Within r2SCAN+rVV10, the reaction Al-O + H2O → Al-OH + H-O of one molecule with one Al-O bond in Al2O3 glass (molecule still intact beside one typical 1.79 Å bond, original first shell of the target Al: 4 O, of the leaving O: 3 Al at 125° and 134° to the bond) (remark: a learned potential made the glass; other bonds change too) is found to have a Bader charge on the attacked Al atom of 2.50 e, a Bader charge q(O) of the leaving atom of -1.66 e, a QTAIM charge of the molecule's O atom of -1.42 e and a Bader charge q(H) of the transferred atom of 0.64 e. Within RPBE//rev-vdW-DF2, the reaction Ru(EtCp)(dmpd)* → Ru(dmpd)* + (EtCp)* on Ru(0001) precovered with 5.0 O per nm² (1.59 nm² cell, dmpd: 2,4-dimethylpentadienyl) (remark: the saddle is mainly another motion than the bond's breaking) is found to have an apparent activation energy relative to the gas-phase reactant of 2.45 eV. CH3C(ads) → CH3(ads) + C(ads) on Pt(111) was studied in RPBE//rev-vdW-DF2 (remark: not checked against measurements), where its ΔrE for separately adsorbed species equals 1.04 eV. Within rev-vdW-DF2//r2SCAN+rVV10, the reaction Si-H* + SiMe3(NMe2) → Si-SiMe3* + HNMe2 (SiMe3(NMe2) = (dimethylamino)trimethylsilane) on H-terminated Si0.5Ge0.5(100)-(2×1) (one H per dimer atom) (1.22 nm² of surface per supercell) (remark: not checked against measurements; one random arrangement of the alloy) is found to have a reaction energy from the separated reactants to the adsorbed products of -0.24 eV, a reaction energy from the separated reactants to the separated products of 0.04 eV and a desorption energy of the gaseous by-product of 0.29 eV. the reaction CH2CHCCH2* + O* → CH2CHCCH* + OH* on the Rh(211) surface was studied in harmonic transition-state theory on rev-vdW-DF2 (remark: this method missed its lab check on barriers), where its log10 of the forward rate constant in s⁻¹ at 200 °C, per site at unit coverages equals 4.0, its log10 of the forward rate constant in s⁻¹ at 300 °C, per site at unit coverages equals 5.5, its log10 of the forward rate constant in s⁻¹ at 400 °C, per site at unit coverages equals 6.6 and its common logarithm of the rate constant of the back reaction in s⁻¹ per site, at 300 °C and unit coverages equals 0.1. Pd migration by the vacancy mechanism in fcc Ir (space group Fm-3m) (path: the lowest for long-range travel, on Ir's site, paired with a vacancy of Ir) was studied in r²SCAN (remark: the same calculation in PBEsol missed its lab check), where its ΔP_min, lowest principal value of the transition-state elastic dipole tensor less the orientational average of the ground-state one (P > 0 for expansion) equals -1.4 eV, its intermediate principal value of the saddle-point elastic dipole tensor relative to the orientation-averaged ground state (positive = expansive) equals 6.3 eV and its largest principal value of the saddle-point elastic dipole tensor relative to the orientationally averaged ground-state dipole tensor (positive for lattice expansion) equals 20.4 eV. A Mn substitutional (Mn_{Ge}) in diamond-cubic germanium (space group Fd-3m, cubic) (most stable configuration of each charge state) was studied in DD-r2SCAN, where its relaxation volume in charge state 0 equals 3.6 Å^3, its min. slope of formation energy vs. (001) biaxial tensile strain across orientational variants of the defect, charge 0 equals -58 meV/%, its largest (most positive or least negative) strain derivative of the formation energy among defect orientations, (001) biaxial tension, q = 0 equals -3 meV/%, its rate of change of the formation energy with uniaxial-stress tensile strain along [110], q = 0, lowest value over orientations equals -28 meV/% and its maximum ∂E_form/∂ε over orientations, uniaxial tension along [110] with lateral relaxation, charge state 0 equals -2 meV/%. Within r²SCAN, one impact of a neutral 50 eV Ne atom on bare monoclinic HfO2(-111) (incident along the normal, aimed at a point 0.1 Å from the highest Hf atom, on a line that passes 1.69 Å from O at the top and 0.10 Å from Hf 0.9 Å below the top, slab at 0 K, at the moment of the greatest force on the projectile) (remark: not checked against measurements; the pseudopotentials make the closest collision's repulsion too high; one trajectory, not a mean) is found to have a potential energy relative to the slab at rest and the projectile at infinity of 45.12 eV.